First-principles data

Compound & System & Theory & Remark & ⁶⁷Zn quadrupolar coupling constant C_Q [MHz] \\
\hline
low-density amorphous InGaZnO$_{4}$ (5.24 g/cm³) & Zn atom (bonded to 4 O at 1.93 to 2.01 Å), quenched, defect-free, sample ID 5 & r2SCAN with semicore states & such values missed their lab check; a learned potential made the glass; the sign means little, as η is near 1 & 11.1 \\